We ran PBEsol ΔSCF on r²SCAN+rVV10 geometries on an N atom (bonded to 2 C and Si) of intact adsorbed SiH3(NiPr2) on bare β-Si3N4 (0001) surface (adsorbed at a surface density of 0.67 × 10¹⁴ per cm²) (remark: its lab check passed, but had no case like this; the surface is metastable, as it has a lower form; at best metastable, as a reacted form is lower) and found that its N 1s BE (vs. E_vac of the adsorbate-free surface, one-point calibration to experiment) is 404.95 eV and its XPS chemical shift of N 1s from the substrate component is 2.14 eV. When an N atom (bonded to 2 C and Sn; one of 2 alike) of intact adsorbed Sn(NMe2)4 on clean Ge(100)-p(2×2) with buckled dimers (adsorbed at a surface density of 0.78 × 10¹⁴ per cm²) is calculated with PBEsol ΔSCF on r²SCAN+rVV10 geometries (remark: its lab check passed, but had no case like this; at best metastable, as a reacted form is lower; less sure, as electrons probably drifted into a level that the hole pulls down), the N 1s BE (vs. E_vac of the adsorbate-free surface, one-point calibration to experiment) is 403.33 eV. When an N atom (bonded to 2 H and C, and to Ru of the surface) of intact adsorbed (3-aminopropyl)triethoxysilane on bare Ru(0001) slab (adsorbed at a surface density of 0.63 × 10¹⁴ per cm²) is calculated with PBEsol ΔSCF on r²SCAN+rVV10 geometries (remark: its lab check passed, but had no case like this), the E_B(N 1s) (E_F = 0, calibrated to one experimental line) is 399.75 eV. We ran HSE06 ΔSCF on r²SCAN+rVV10 geometries on an N atom (bonded to 2 C and Si, and to Si of the surface) of intact adsorbed SiMe3(NMe2) on clean Si(111)(2×2), adatom–rest-atom model (adsorbed at a surface density of 0.65 × 10¹⁴ per cm²) (remark: its lab check passed, but had no case like this; the real surface's full reconstruction is left out) and found that its N 1s BE (vs. E_vac of the adsorbate-free surface, one-point calibration to experiment) is 405.49 eV. When a surface N atom (bonded to H and 3 Ga; level with the adsorbate-free surface's top heavy atom) beside reacted HCOOH (split into CHO2 (on Ga) and H (on N)) on bare GaN(10-10) (coverage 1.01 per nm²) is calculated with PBEsol ΔSCF on r²SCAN+rVV10 geometries (remark: its lab check passed, but had no case like this; other products may be lower), the N 1s BE (vs. E_vac of the adsorbate-free surface, one-point calibration to experiment) is 403.30 eV and the XPS chemical shift of N 1s from the substrate component is 1.22 eV. We ran r²SCAN ΔSCF on r²SCAN+rVV10 geometries on an N atom (in C12H30N3Ti; bonded to 2 C and Ti; one of 3 alike) of the adsorbed product of the step O-H* + Ti(NEt2)4 → O-Ti(NEt2)3* + HNEt2 on OH-terminated anatase TiO2(001) (4.7 terminal OH nm⁻²) (adsorbed at a surface density of 0.78 × 10¹⁴ per cm²) (remark: its lab check passed, but had no case like this; the real surface's full reconstruction is left out; the product may have lower forms) and found that its N 1s BE (vs. E_vac of the adsorbate-free surface, one-point calibration to experiment) is 402.65 eV. We ran r²SCAN ΔSCF on r²SCAN+rVV10 geometries on an N atom (in C6H18HfN3; bonded to 2 C and Hf, and to Ga of the surface; one of 2 alike) of the adsorbed product of the step Hf(NMe2)4 → Hf(NMe2)3* + NMe2* on bare β-Ga2O3 (010) surface (adsorbed at a surface density of 0.73 × 10¹⁴ per cm²) (remark: its lab check passed, but had no case like this; the surface is metastable, as it has a lower form; the product may have lower forms) and found that its N 1s BE (vs. E_vac of the adsorbate-free surface, one-point calibration to experiment) is 404.65 eV. When an N atom (bonded to 2 C and Si) of intact adsorbed SiH2(NEt2)2 on bare Cu(111) slab (adsorbed at a surface density of 0.67 × 10¹⁴ per cm²) is calculated with RPBE ΔSCF on r²SCAN+rVV10 geometries (remark: its lab check passed, but had no case like this), the E_B(N 1s) (E_F = 0, calibrated to one experimental line) is 398.33 eV. We ran HSE06 ΔSCF on r²SCAN+rVV10 geometries on an N atom (in C6H18N3Sn; bonded to 2 C and Sn; accepting an H bond from O) of the adsorbed product of the step O-H* + Sn(NMe2)4 → O-Sn(NMe2)3* + HNMe2 on hydroxylated monoclinic HfO2(-111), with 2.3 terminal OH, 2.3 bridging OH and 2.3 H2O per nm² (coverage 0.76 per nm²) (remark: its lab check passed, but had no case like this; the product may have lower forms) and found that its N 1s BE (vs. E_vac of the adsorbate-free surface, one-point calibration to experiment) is 402.64 eV. We ran PBEsol ΔSCF on r²SCAN+rVV10 geometries on an N atom (in C6H18N3Ta; bonded to 2 C and Ta; N-C 1.45 Å, N-Ta 1.99 Å; one of 2 alike) of the adsorbed product of the step O-H* + O-Ta(NMe2)4* → (O)2Ta(NMe2)3* + HNMe2 (earlier: Ta(NMe2)5 binds at O-H and loses NMe2 as HNMe2) on OH-terminated amorphous InGaZnO4 (6.9 OH nm⁻²) (adsorbed at a surface density of 0.86 × 10¹⁴ per cm²) (remark: its lab check passed, but had no case like this; one small patch, and a learned potential made the glass; the surface is metastable, as it has a lower form; the product may have lower forms) and found that its N 1s BE (vs. E_vac of the adsorbate-free surface, one-point calibration to experiment) is 403.42 eV.